Ru_Zn in cubic SeZn (1 in 16) was studied in HSE06 hybrid DFT (remark: doubtful: it includes the strain energy of another functional's geometry), where its ΔE_sub equals 3.30 eV.
Ge_Al in hexagonal AlAu (P-6m2, no. 187) (1 in 12) was studied in r2SCAN meta-GGA, where its ΔE_sub equals 1.11 eV.